SrLa12Co6 (space group Im-3) was studied in r²SCAN, where its plasma frequency equals 1.75 eV, its rms Fermi velocity equals 2.13 ×10⁵ m/s, its resistivity times mean free path equals 36.5 ×10⁻¹⁶ Ω m² and its spin polarisation of current equals -4 %. IrPt2 (space group I4/mmm) was studied in r²SCAN, where its plasma frequency equals 7.81 eV, its rms Fermi velocity equals 4.45 ×10⁵ m/s, its resistivity times mean free path equals 4.03 ×10⁻¹⁶ Ω m², its lowest plasma frequency equals 7.81 eV, its highest plasma frequency equals 7.82 eV and its resistivity times mean free path along best axis equals 3.94 ×10⁻¹⁶ Ω m².